With LAK on r2SCAN geometries, we obtain for an O atom (bonded to 1 Ga and 3 Zn; 3.05 Å from the defect) at an O vacancy holding two H (charge 0; as two H on metals; the missing O was bonded to 1 In and 2 Ga; nearest metals Ga at 1.6 Å, In at 2.2 Å, Ga at 2.5 Å, Zn at 2.9 Å and Ga at 3.6 Å) in underdense amorphous InGaZnO4 of density 5.53 g/cm³ (remark: such values missed their lab check; a learned potential made the glass) an oxygen-17 quadrupolar coupling C_Q of -1.37 MHz.